{"compound": "interstitial O near the interface of SiO2 on the polar faces of 4H-SiC", "system": "5.0 Å into the amorphous SiO2 from interface 2, the C face, (000-1), of 4H-SiC against SiO2, bonded to 2 Si at charge 0, bonded to 2 Si at charge -2", "method": "TASK", "remark": "one site in one model; includes a wider rearrangement of the stack; the defect moves or rebonds away from this site; not converged with the cell's size; its depth differs with its charge; the same calculation in HSE06 missed its lab check", "(-1/-2) charge transition level above the VBM of 4H-SiC [eV]": 1.63}